First-principles data

HSE06 on r2SCAN+rVV10 geometries gives ZrO2:Ce (Pca2₁, Ce on 6.25% of cation sites) ((001) layer, +1% biaxial strain, one quasi-random Zr30Ce2O64 structure, lowest polarization-inversion path found with no constraint on the path, 32 formula units) (remark: not checked against measurements) a transition-state energy for polarization switching, relative to the initial polar state of 32.9 meV per formula unit.